Calculated properties

Crystal	Symmetry	System	Method	Result
Sb2Se2Te	R-3m	sheet, 2 layers	HSE03	calculated VBM–CBM gap 0.6 eV
Ti-Cu compound TiCu<sub>2</sub>	-	film, in (001) orientation,, slab thickness of about 9 Å, indexed in the ordered cell, Cu atoms nearest the surface replaced with Si	optB88-vdW	density of states N(E) averaged over approximately E<sub>F</sub> ± 0.2 eV 0.736 states/eV per atom